PBEsol gives V2Co2RhPt [Pm] (remark: doubtful: it relaxed to a cell whose proportions differ from the given one's by over 8%) a V/N of 12.3 A^3/atom. r²SCAN gives a Sn_{Zn} center in Sc4Ru2ZnGa [R-3m] (on 1 of 4 sublattice sites) an energy of substitution of -0.18 eV.